Computed values

1. amorphous InGaZnO<sub>4</sub> quenched at 270 K/ps, O atom (bonded to 1 In, 1 Ga and 2 Zn; 2.95 Å from the defect) at interstitial H (charge -1; as a hydroxyl; nearest metals Zn at 2.4 Å, Zn at 2.4 Å, In at 2.5 Å, Ga at 2.6 Å and In at 2.6 Å): r2SCAN (remark: not checked against measurements; a learned potential made the glass; metals trap two of the electrons, and in HSE06 such forms are almost never as stable as charge +1; without the cell's charged background, about 0.2 eV higher per unit of positive charge; with the core hole its sign may differ) initial-state O 1s binding-energy shift (relative to its element's mean in the defect-free film) 0.12 eV, initial-state O 1s binding-energy shift (relative to the same atom without the defect) -0.05 eV
2. elemental silicon (Si), As–vacancy pair, charge 0, spin 1/2, about Cs symmetry, nucleus: Si with 4 Si at 2.34 to 2.38 Å, 5.91 Å from the atom with the most spin, mean of 2 alike: HSE06 (remark: the isotropic part lacks core polarization) principal ²⁹Si hyperfine value (smallest in size) -13.9 MHz, principal ²⁹Si hyperfine value (middle in size) -14.1 MHz, principal ²⁹Si hyperfine value (largest in size) -23.6 MHz
3. Ge(100)-(2×1), with one H on each dimer atom, band of the antisymmetric C-H stretch of CH3 bonded to N (6 modes per cell) at the reacting site after the step Ge-H* + Hf(NEtMe)4 → Ge-Hf(NEtMe)3* + HNEtMe, 1.3 nm² cell: r2SCAN+rVV10 (remark: the product may have lower forms) harmonic wavenumber (intensity-weighted mean) 2982 cm-1, anharmonic wavenumber (Morse estimate) 2849 cm-1, harmonic wavenumber with D in place of H 2205 cm-1
4. amorphous Si3N4 with 4.3 NH2 and 4.3 NH per nm², reaction N-H* + BuCCH → N-(BuCCH·H)* (BuCCH = 1-hexyne), 1.16 nm² cell, gas at 10 Pa: transition-state theory on HSE06-D3(BJ)//r2SCAN+rVV10 (remark: r2SCAN+rVV10 missed its lab check on sticking probabilities; its edge-sharing tetrahedra may be unusually reactive; one patch of a glass that a learned potential made; the slab has a lower form; with estimated vibrations) Arrhenius activation energy of the reaction from the adsorbed state (250 °C) 1.82 eV, log10 of the rate constant of the reaction from the adsorbed state in s⁻¹ (250 °C) -6.0, log10 of the reverse rate constant in s⁻¹ (250 °C) -16.0, log10 of the reaction probability per collision (250 °C) -15.8